At the r2SCAN meta-GGA level, a neutral Te interstitial in La8P3NTe4 (space group R-3m) (32-atom cell) shows a DOS within ~0.4 eV of EF of 0.309 states/eV per atom.
At the DFT (PBEsol) level, a neutral native titanium interstitial in ScZrTi2P2 (space group I4mm) (supercell size: 30 atoms) shows a DOS within ~0.4 eV of EF of 0.750 states/eV per atom.